CsTl(NO<sub>3</sub>)<sub>2</sub> in R3m, #160, gap: HSE06, wavelength: 589, thickness: 500 / an independent-particle absorption spectrum (r2SCAN, shifted to HSE06's gap) / computed height of the onset of absorption above the band gap: 0.55 eV / spread of the onset of absorption between polarisations: 0.36 eV / absorption coefficient at 589 nm: 0.00 per μm / limiting solar efficiency of a film 500 nm thick: 0.0 % / Abbe number: 35.2
CaSn(BO3)2 in R-3, gap: HSE06, wavelength: 589, thickness: 500 / an independent-particle absorption spectrum (r2SCAN, shifted to HSE06's gap) / computed height of the onset of absorption above the band gap: 0.38 eV / spread of the onset of absorption between polarisations: 0.71 eV / absorption coefficient at 589 nm: 0.00 per μm / limiting solar efficiency of a film 500 nm thick: 0.0 % / refractive index at 589 nm: 1.74 / birefringence at 589 nm: 0.078; vs experiment: refractive index 1.66 (nordenskiöldine, dolomite type, at 589 nm, along c, natural mineral), size of the birefringence 0.118 (nordenskioldine)